First-principles data

PET-MAD-S 1.6+D3(BJ) (machine-learned potential) run on CdI2-type MgBr2 (P-3m1), -0.5% biaxial strain in the (0001) plane finished: volume = 26.0 Å³/atom
PET-OMAD-S (machine-learned potential) run on TaNbC2 (Ama2) finished: volume = 11.3 Å³/atom